PBEsol run on KNaMgF₄ [I4mm], -3.6% biaxial strain in the (001) plane, other dimensions held finished: mean nearest-neighbour distance = 2.066 Å, shortest center-to-vertex distance in the K coordination polyhedron = 2.405 Å, maximum distance from K to its first-shell neighbors = 2.702 Å
PBE run on W₂MoO₉ [Cmmm], +1.5% uniaxial strain along [010], other dimensions held finished: mean nearest-neighbour distance = 1.921 Å, shortest center-to-vertex distance in the O coordination polyhedron = 1.915 Å, maximum distance from O to its first-shell neighbors = 1.937 Å
r²SCAN run on Hg₃SSe₂ [P-3m1], on the lattice of Cd3SSe2 finished: mean nearest-neighbour distance = 2.795 Å, average of the 6 shortest interatomic distances from the Hg site = 2.808 Å
PBEsol run on Mg₂Cd₂I₅Cl₃, free-standing 2D crystal, +4% biaxial strain in its plane finished: mean nearest-neighbour distance = 2.765 Å, thickness excluding van der Waals radii = 3.396 Å, shortest center-to-vertex distance in the Cd coordination polyhedron = 2.780 Å, maximum distance from Cd to its first-shell neighbors = 2.952 Å
PBE+D3(BJ) run on AuO₂ [Cmcm] (remark: doubtful) finished: mean nearest-neighbour distance = 1.985 Å, length of lattice vector a = 3.042 Å, unit-cell parameter b = 10.73 Å, unit-cell parameter c = 5.118 Å
PBEsol run on ferroelectric LiNbO₃, -1.5% biaxial strain in the (10-10) plane, other dimensions held finished: mean nearest-neighbour distance = 1.904 Å, shortest center-to-vertex distance in the Li coordination polyhedron = 1.999 Å, maximum distance from Li to its first-shell neighbors = 2.229 Å
rev-vdW-DF2 run on PbZnSSe [P3m1], +3% uniaxial strain along [0001], other dimensions held finished: mean nearest-neighbour distance = 2.591 Å, shortest center-to-vertex distance in the Se coordination polyhedron = 2.831 Å, maximum distance from Se to its first-shell neighbors = 3.273 Å
PBEsol run on ordered GaP₀.₅As₀.₅ [Pmn2₁], +2% biaxial strain in the (001) plane, other dimensions held finished: mean nearest-neighbour distance = 2.405 Å, shortest center-to-vertex distance in the As coordination polyhedron = 2.462 Å, maximum distance from As to its first-shell neighbors = 2.482 Å
PBEsol run on VWS₂Se₂, free-standing 2D crystal finished: mean nearest-neighbour distance = 2.387 Å, thickness excluding van der Waals radii = 3.208 Å, length of lattice vector a = 3.210 Å, unit-cell parameter b = 5.563 Å, average of the 6 shortest interatomic distances from the V site = 2.419 Å
PBE run on SiGe [P2/c], +4.5% biaxial strain in the (001) plane, other dimensions held finished: mean nearest-neighbour distance = 2.577 Å, shortest center-to-vertex distance in the Si coordination polyhedron = 2.500 Å, maximum distance from Si to its first-shell neighbors = 2.897 Å
rev-vdW-DF2 run on Sn₂Ge₂Se₃Te [Pm], +3.38% shear strain between [010] and [001] finished: mean nearest-neighbour distance = 2.685 Å, shortest center-to-vertex distance in the Te coordination polyhedron = 2.769 Å, maximum distance from Te to its first-shell neighbors = 2.959 Å
r²SCAN run on Lu2Ti2O7 [Fd-3m], on the lattice of Lu2Hf2O7 finished: mean nearest-neighbour distance = 2.072 Å, average of the 6 shortest interatomic distances from the Ti site = 2.007 Å
PBEsol run on TiBr₃, free-standing 2D crystal, -1.5% biaxial strain in its plane finished: mean nearest-neighbour distance = 2.546 Å, thickness excluding van der Waals radii = 3.026 Å, shortest center-to-vertex distance in the Br coordination polyhedron = 2.546 Å, maximum distance from Br to its first-shell neighbors = 2.546 Å
r²SCAN run on Zr₂InC MAX phase, -3% uniaxial strain along [0001], other dimensions held finished: mean nearest-neighbour distance = 2.497 Å, shortest center-to-vertex distance in the In coordination polyhedron = 3.107 Å, maximum distance from In to its first-shell neighbors = 3.361 Å
PBEsol run on vacancy-ordered double perovskite Rb2SnBr6 [Fm-3m], +3% biaxial strain in the (110) plane, other dimensions held finished: mean nearest-neighbour distance = 2.876 Å, shortest center-to-vertex distance in the Rb coordination polyhedron = 3.759 Å, maximum distance from Rb to its first-shell neighbors = 3.871 Å
PBEsol run on K₃Ta₂NbO₉ [P4/mmm], +2.25% shear strain between [100] and [001] finished: mean nearest-neighbour distance = 2.151 Å, shortest center-to-vertex distance in the Ta coordination polyhedron = 1.992 Å, maximum distance from Ta to its first-shell neighbors = 1.993 Å
PBEsol run on InAl3As4 [Amm2], -1.5% biaxial strain in the (010) plane, other dimensions held finished: mean nearest-neighbour distance = 2.453 Å, shortest center-to-vertex distance in the Al coordination polyhedron = 2.422 Å, maximum distance from Al to its first-shell neighbors = 2.476 Å
LDA run on TaNb3Co8 [P-4m2], -3% biaxial strain in the (001) plane, other dimensions held finished: mean nearest-neighbour distance = 2.388 Å, shortest center-to-vertex distance in the Ta coordination polyhedron = 2.655 Å, maximum distance from Ta to its first-shell neighbors = 2.803 Å
PBEsol run on Sc₂GaN₃ [P-3m1], on the lattice of Sc2AlN3 finished: mean nearest-neighbour distance = 2.160 Å, average of the 6 shortest interatomic distances from the Ga site = 2.130 Å
PBE run on Cu3AgBr4 [P-43m], +2% biaxial strain in the (001) plane, other dimensions held finished: mean nearest-neighbour distance = 2.559 Å, shortest center-to-vertex distance in the Ag coordination polyhedron = 2.742 Å, maximum distance from Ag to its first-shell neighbors = 2.742 Å
PBEsol run on PbSi₃ [P-4m2], on the lattice of GeSi3 finished: mean nearest-neighbour distance = 2.324 Å, average of the 4 shortest interatomic distances from the Pb site = 2.491 Å
PBE run on NaAuO₂ [P-1], on the lattice of NaMnO2 finished: mean nearest-neighbour distance = 2.044 Å, average of the 4 shortest interatomic distances from the Au site = 2.004 Å
PBE run on Li₂TaTe₂ [P-4m2], on the lattice of Li2VTe2 finished: mean nearest-neighbour distance = 2.776 Å, average of the 4 shortest interatomic distances from the Ta site = 2.767 Å
r²SCAN run on ordered Sn₀.₂₅Si₀.₇₅O₂ [C2/m], +1% biaxial strain in the (100) plane, other dimensions held finished: mean nearest-neighbour distance = 1.816 Å, shortest center-to-vertex distance in the Si coordination polyhedron = 1.772 Å, maximum distance from Si to its first-shell neighbors = 1.886 Å